Calculations on an O atom (of a hydroxyl; neighbours Zn at 1.93 Å (which has 4 O), Zn at 1.98 Å (4 O); H at 0.980 Å; 0.98 Å from the defect) at interstitial H (charge -1; as a hydroxyl; nearest metals Zn at 2.4 Å, Zn at 2.5 Å, Zn at 2.6 Å, Ga at 2.6 Å and Zn at 3.0 Å) in non-crystalline In–Ga–Zn oxide with [In]:[Ga]:[Zn] = 1:3:6 with DFT (r2SCAN) (remark: such values missed their lab check; a learned potential made the glass; metals trap two of the electrons, and in HSE06 such forms are almost never as stable as charge +1; includes a lasting rearrangement of the glass) yield a quadrupole coupling C_Q of ¹⁷O of 5.91 MHz and a field-gradient asymmetry η of 0.71.
With scalar-relativistic r2SCAN, we obtain for an isolated C⁰–Ar⁰ atom pair (lowest electronic state found, relative to the separated-atom limit) (remark: not checked against measurements) an interaction energy (2.4 Å apart) of -0.051 eV.